Computed values

When EuCuSn2 (Cmcm) is calculated with r²SCAN, the G-modulus is 27 GPa and the modulus of elasticity is 69 GPa.
When CaSiB3 (P4/mbm, No. 127) is calculated with r²SCAN, the G-modulus is 81 GPa and the modulus of elasticity is 200 GPa.
We ran r²SCAN on ThSb2 (P4/nmm, No. 129) and found that its G-modulus is 33.5 GPa and its modulus of elasticity is 88 GPa.
When MgBeS2 (I-42d, No. 122) is calculated with r²SCAN, the G-modulus is 36 GPa and the modulus of elasticity is 93 GPa.
We ran r²SCAN on CaGaN (P4/nmm, No. 129) and found that its G-modulus is 57 GPa and its modulus of elasticity is 139 GPa.
When NiB (I41/amd) is calculated with r²SCAN, the G-modulus is 114 GPa and the modulus of elasticity is 300 GPa.
We ran r²SCAN on RbY2Cl7 (Cmmm) and found that its G-modulus is 14 GPa and its modulus of elasticity is 37 GPa.
We ran PBE on RbTmO2 (R-3m) and found that its G-modulus is 51 GPa and its modulus of elasticity is 127 GPa.
We ran r²SCAN on V3Re5B4 (P1, No. 1) and found that its G-modulus is 188 GPa and its modulus of elasticity is 477 GPa.
We ran r²SCAN on CoPd2AuSn4 (P2/m) and found that its G-modulus is 42 GPa and its modulus of elasticity is 111 GPa.
We ran r²SCAN on KAgO2 (C2/m) and found that its G-modulus is 18 GPa and its modulus of elasticity is 48 GPa.
When Hf4SnB4S (P-6m2, No. 187) is calculated with r²SCAN, the G-modulus is 140 GPa and the modulus of elasticity is 335 GPa.
We ran r2SCAN+U on Tm2CoPa4O14 (C2/m) and found that its G-modulus is 76 GPa and its modulus of elasticity is 204 GPa.
We ran r²SCAN on TiSi (Cmmm, No. 65) and found that its G-modulus is 52 GPa and its modulus of elasticity is 138 GPa. As measured, TiSi (Pnma) has a Young's modulus of 214.84 GPa.
When SrPd2As2 (I4/mmm) is calculated with PBE, the G-modulus is 32 GPa and the modulus of elasticity is 86 GPa.
When CoFeO2(OH)2 (Pm, No. 6) is calculated with r²SCAN, the G-modulus is 99 GPa and the modulus of elasticity is 245 GPa.
We ran r²SCAN on K2SiP2 (Ibam, No. 72) and found that its G-modulus is 14 GPa and its modulus of elasticity is 36 GPa.
We ran r2SCAN+U on γ-MnO(OH) and found that its G-modulus is 70 GPa and its modulus of elasticity is 174 GPa.
When La2ScAlO6 (P2_1/c, No. 14) is calculated with r²SCAN, the G-modulus is 97 GPa and the modulus of elasticity is 246 GPa.
When MgTi3Ni2B4 (Pmmm, No. 47) is calculated with r²SCAN, the G-modulus is 128 GPa and the modulus of elasticity is 306 GPa.
We ran r2SCAN+rVV10 on CsAuTe2 (P4/mbm) and found that its G-modulus is 10 GPa and its modulus of elasticity is 27 GPa.
We ran r²SCAN on spinel ZnAl2Se4 and found that its G-modulus is 39 GPa and its modulus of elasticity is 100 GPa.
When Li2BeSiO4 (C222_1, No. 20) is calculated with r²SCAN, the G-modulus is 69.8 GPa and the modulus of elasticity is 174 GPa.
We ran r²SCAN on CaYFe2Ni2Ge2Si2 (P-4m2, No. 115) and found that its G-modulus is 56 GPa and its modulus of elasticity is 143 GPa.
When LaMnN2 (Pmmn, No. 59) is calculated with r²SCAN, the G-modulus is 93.3 GPa and the modulus of elasticity is 235 GPa.
When ZrGeAs (P4/nmm, No. 129) is calculated with r²SCAN, the G-modulus is 66 GPa and the modulus of elasticity is 166 GPa.
When RbRu2GeAs (I4mm, No. 107) is calculated with r²SCAN, the G-modulus is 27 GPa and the modulus of elasticity is 66 GPa.
When VMo3 (P4/mmm, No. 123) is calculated with r²SCAN, the G-modulus is 107 GPa and the modulus of elasticity is 282 GPa.
When Li2AgIn (F-43m, No. 216) is calculated with r²SCAN, the G-modulus is 21 GPa and the modulus of elasticity is 55 GPa.
When Eu2AsI (R-3m) is calculated with r²SCAN, the G-modulus is 21.7 GPa and the modulus of elasticity is 52 GPa.
When Gd2O2Se (P-3m1, No. 164) is calculated with PBE, the G-modulus is 56 GPa and the modulus of elasticity is 143 GPa.
When CaNb2B6 (P6/mmm, No. 191) is calculated with PBE, the G-modulus is 187.3 GPa and the modulus of elasticity is 433 GPa.